When LiK2BiI6 [R3] is calculated with PBEsol+D3(BJ), the formation energy is -1.36 eV/atom.
We ran DFT (PBEsol) on Ti$_6$Zn$_2$C [P4/mmm] and found that its bulk modulus is 137 GPa.
We ran DFT (r2SCAN) on ordered Si$_{0.875}$Ge$_{0.125}$ [P$\bar{4}$3m] and found that its formation energy is 0.00 eV/atom.
When TiCu$_4$Al [Cmmm] is calculated with rev-vdW-DF2, the density of states within about 0.2 eV of the Fermi level is 0.304 states/eV per atom.